First-principles data

InSbTe3(010) (Cc, monoclinic), 12.2 Å thick film
functional: PBE
electron affinity: 4.21 eV

Sn2GeSi(11-20) (R3m, rhombohedral), 8.6 Å slab, dangling bonds saturated with H
functional: r²SCAN+D3(BJ)
electron affinity: 3.44 eV

Na2TaNbO6(11-20) (R-3, rhombohedral), 11.1 Å thick film
functional: HSE06@PBE
electron affinity: 2.98 eV

Al2AsP(010) (Pmc21, orthorhombic), 20.4 Å thick film
functional: PBE
electron affinity: 3.96 eV

Al2O3(11-20) (R-3, rhombohedral), 9.6 Å thick film
functional: HSE06@PBE
electron affinity: 3.28 eV
experiment: Al2O3 (amorphous): electron affinity 3 eV

TiCrBr2Cl4, sheet
functional: PBE
electron affinity: 4.93 eV

YScInN3, (010) film, thickness: approx. 7 Å, indexing: ordered cell, substitution: Al for outermost Y
functional: rev-vdW-DF2
electron affinity: 4.20 eV

GeSi5(11-20) (P3m1, trigonal), 7.8 Å slab, dangling bonds saturated with H
functional: PBE
electron affinity: 3.49 eV

In2SSe2, sheet
functional: vdW-DF-cx
remark: doubtful
electron affinity: 5.42 eV

alpha-PtO2 (P-3m1, trigonal), sheet, 4L
functional: PBEsol
electron affinity: 5.79 eV

GeSiO4(001) (P21, monoclinic), 14.1 Å thick film
functional: PBEsol
electron affinity: 5.23 eV

2H-SiC (P63mc), (11-20) surface, 6.2 Å film, hydrogen-capped
functional: PBE+D3
electron affinity: 1.90 eV